DFT results

Compound  Space group  System  Theory  Remark  Result
rhombohedral Ta2V3W  #166  (11-20) in-plane biaxial strain of +2%  hybrid DFT (HSE06)  -  density of states within about 0.2 eV of the Fermi level 0.309 states/eV per atom; energy relative to the unstrained cell 13.91 meV/atom; mean in-plane stress, positive in tension 6.924 GPa
Fe4ZnGa3  R-3m  -  BEEF-vdW  -  density of states within about 0.2 eV of the Fermi level 1.195 states/eV per atom; spin polarisation near the Fermi level -75.50 %; largest spin moment on one atom 1.367 μB
Ti5In2  C2/m  -3% uniaxial strain along [001], other dimensions held  DFT (r2SCAN)  -  density of states within about 0.2 eV of the Fermi level 0.872 states/eV per atom; energy relative to the unstrained cell 10.53 meV/atom; uniaxial stress, positive in tension -5.746 GPa
rhombohedral WTi2Mo2C5  #160  (0001) in-plane biaxial strain of -1.2%  DFT (r2SCAN)  -  density of states within about 0.2 eV of the Fermi level 0.444 states/eV per atom; energy relative to the unstrained cell 5.433 meV/atom; mean in-plane stress, positive in tension -7.038 GPa
rhombohedral TiTa5Ge3  #146  (0001) in-plane biaxial strain of +1.6%  DFT (r2SCAN)  -  density of states within about 0.2 eV of the Fermi level 0.441 states/eV per atom; energy relative to the unstrained cell 4.322 meV/atom; mean in-plane stress, positive in tension 2.331 GPa
trigonal Zr3S4Te2  #156  external pressure of 6 GPa  DFT (r2SCAN)  -  density of states within about 0.2 eV of the Fermi level 0.237 states/eV per atom
cubic Mn2CoPb  #216  -  rSCAN  -  density of states within about 0.2 eV of the Fermi level 0.191 states/eV per atom; mean Fermi velocity 8.339 10⁵ m/s; spin polarisation near the Fermi level 84.88 %; largest spin moment on one atom 3.846 μB
rhombohedral Sr2Cu2Al  #166  +2.4% biaxial strain in (0001), no Poisson relaxation  DFT (PBEsol)  -  density of states within about 0.2 eV of the Fermi level 0.672 states/eV per atom; energy relative to the unstrained cell 11.79 meV/atom; mean in-plane stress, positive in tension 2.541 GPa
Mo2TaNbAs6  Cm  at 12 GPa  vdW-DF3-opt2  -  density of states within about 0.2 eV of the Fermi level 0.400 states/eV per atom
MgSc2Ru  P4/mmm  -  WC  -  density of states within about 0.2 eV of the Fermi level 0.539 states/eV per atom; mean Fermi velocity 3.379 10⁵ m/s
tetragonal Sc2TiPd  #123  at the lattice parameters of Sc2ZrPd  DFT (r2SCAN)  doubtful  density of states within about 0.2 eV of the Fermi level 1.331 states/eV per atom; mean Fermi velocity 2.338 10⁵ m/s
tetragonal Hf5Zn2Al  #139  at the lattice parameters of Ti5Zn2Al  hybrid DFT (HSE06)  -  density of states within about 0.2 eV of the Fermi level 0.578 states/eV per atom